Simulation summary

orthorhombic ZnSiO3 (space group Ibam), As replacing Si, substitution level 1/8 by GGA-PBEsol -> computed energy gap between occupied and unoccupied states 0.599 eV
tetragonal Nb4Mo3Cr (space group P4/mmm), (110) surface plane, t_film = 11.2 Å by SOGGA -> computed bandgap energy 0.0 eV
trigonal Pt2NiTe6 (space group P-31m) by BEEF-vdW -> electronic DOS in a window of about ±0.4 eV centered on the Fermi energy 0.476 states/eV per atom
hexagonal Ir5Co (space group P-62m) by PBEsol+DMFT (remark: not the ground state) -> highest long-lived on-site d-electron moment in the paramagnetic (PM) phase 0.493 μB, max. instantaneous d moment 1.575 μB, mass enhancement factor 1.224
Y2RhSn (space group P21/m) by GGA-PBEsol -> electronic DOS in a window of about ±0.2 eV centered on the Fermi energy 0.510 states/eV per atom, shear modulus (VRH average) 29.21 GPa, polycrystalline Young's modulus (Hill) 77.96 GPa, Poisson's ratio (Hill) 0.334, isotropic aggregate V_P 4.125 km s⁻¹, transverse acoustic velocity v_T in polycrystalline form 2.057 km s⁻¹
CsCl-type ScPd, neutral vacant Pd site, 32-atom supercell, Sc-rich conditions by GGA-PBEsol -> energy of formation 0.4 eV
Li2Ga2Se3S (space group C2) by PET-MAD-S 1.6+D3(BJ) (machine-learned potential) -> transverse acoustic velocity v_T in polycrystalline form 2.279 km s⁻¹, θ_D from elastic constants 270.1 K
trigonal TaWSSe3 (space group P-3m1), Sb replacing Se (site 2 of 3), substitution level 1/18 by r²SCAN (remark: doubtful: it includes the strain energy of another functional's geometry) -> substitution energy E_sub 2.3 eV
trigonal ordered In0.125Ga0.75Al0.125N (space group P3m1), neutral vacant N site (site 3 of 8), calculated in a cell of 48 atoms by r²SCAN -> mean radial shift ⟨Δr⟩ of the defect's first neighbours (negative if inward) -0.053 Å, maximum host-atom displacement 0.055 Å
tetragonal Ru4Rh5 (space group I4/mmm), (110) surface plane, t_film = 11.3 Å by GGA-PBEsol -> electronic DOS in a window of about ±0.2 eV centered on the Fermi energy 1.300 states/eV per atom
monoclinic SrCuMnTe3 (space group P21/m) by r²SCAN -> electronic DOS in a window of about ±0.4 eV centered on the Fermi energy 0.479 states/eV per atom, spin polarization around the Fermi energy 66.91 %, largest local spin magnetic moment μ_spin 4.327 μB
SrRuPb2O6 (space group P21/c), (001) surface, 16.6 Å film by r²SCAN -> electronic DOS in a window of about ±0.2 eV centered on the Fermi energy 0.220 states/eV per atom, spin polarization around the Fermi energy 52.08 %, largest local spin magnetic moment μ_spin 1.604 μB